clean (110) surface of molybdenum, reaction [C5H4N]* + MoF6 → F* + [C5H4N]MoF5* at a full inhibitor layer of pyridine (bound by pyridine → C5H4N* + ½ H2; 4.6 per nm²), 1.54 nm² supercell
functional: optB88-vdW//r²SCAN+rVV10
remark: not checked against measurements
energy of the adsorbed products relative to the separated reactants: -1.11 eV

pristine (100) surface of TiN, reaction [C6H6N]* + AlHMe2 → Me* + [C6H6N]AlHMe* (AlHMe2 = hydridodimethylaluminium) at a full inhibitor layer of aniline (bound by aniline → C6H6N* + ½ H2; 4.5 per nm²), less one molecule per cell,, 1.78 nm² supercell
functional: rev-vdW-DF2//r²SCAN+rVV10
remark: not checked against measurements; in the adsorbed product the ligand only bridges to the surface
energy of the adsorbed products relative to the separated reactants: -1.16 eV

amorphous MoO3 with 4.1 OH per nm² (a model of molybdenum's native oxide), reaction O-H* + MoO2Cl2 → O-MoO2Cl* + HCl at a full inhibitor layer of bis(dimethylamino)dimethylsilane (bound by SiMe2(NMe2)2 + H* → SiC4H12N* + C2H7N; 2.0 per nm²), 1.46 nm² cell
functional: optB88-vdW//r²SCAN+rVV10
remark: not checked against measurements; one patch of a glass that a learned potential made
energy of the adsorbed products relative to the separated reactants: -0.42 eV
reaction energy from the separated reactants to the separated products: -0.06 eV

Ge(100)-(2×1), with one H on each dimer atom, reaction Ge-H* + SiHCl3 → Ge-Cl* + SiH2Cl2, 1.28 nm² cell
functional: rev-vdW-DF2//r²SCAN+rVV10
remark: not checked against measurements
energy of the adsorbed products relative to the separated reactants: -0.15 eV
reaction energy from the separated reactants to the separated products: 0.09 eV
desorption energy of the gaseous by-product: 0.23 eV

β-Si3N4(0001) with 6.0 OH and 6.0 NH per nm², carrying the product of O-H* + RuCp2 → O-Ru(C5H5)* + CpH, reaction Ru(C5H5)* + H2 → RuH* + CpH, 1.50 nm² supercell
functional: rev-vdW-DF2//r²SCAN+rVV10
remark: not checked against measurements; the slab has a lower form
reaction energy from the separated reactants to the separated products: 2.67 eV

(110) face of tungsten with a half monolayer of atomic oxygen adsorbed in threefold hollow positions (2×1 periodicity), reaction C3H9Si* → CH3* + C2H6Si* at a full inhibitor layer of (dimethylamino)trimethylsilane (bound by SiMe3(NMe2) → SiC3H9* + C2H6N*; 1.2 per nm²), 1.70 nm² supercell
functional: rev-vdW-DF2//r²SCAN+rVV10
remark: r2SCAN+rVV10 missed its lab check on layers' densities and losses; the products may lie far above their lowest places
energy of reaction to the adsorbed products: 0.61 eV

clean a-Al2O3 surface, reaction Ru(tmm)(CO)3 → Ru(tmm)(CO)2* + CO (Ru(tmm)(CO)3 = tricarbonyl(trimethylenemethane)ruthenium), 1.11 nm² supercell
functional: HSE06-D3(BJ)//r²SCAN+rVV10
remark: not checked against measurements; one patch of a glass that a learned potential made
energy of the adsorbed products relative to the separated reactants: -0.18 eV
reaction energy from the separated reactants to the separated products: 0.04 eV
desorption energy of the gaseous by-product: 0.22 eV

a-HfO2 surface covered with fluorine at 6.7 atoms/nm², reaction [C2H6N]* + MoCl5 → Cl* + [C2H6N]MoCl4 at a full inhibitor layer of (dimethylamino)trimethylsilane (bound by SiMe3(NMe2) + F* → C2H6N* + SiC3H9F; 2.5 per nm²), 1.19 nm² supercell
functional: rev-vdW-DF2//r²SCAN+rVV10
remark: not checked against measurements; in the adsorbed product the ligand only bridges to the surface; one patch of a glass that a learned potential made; other bonds change too; the slab has a lower form
energy of the adsorbed products relative to the separated reactants: -1.58 eV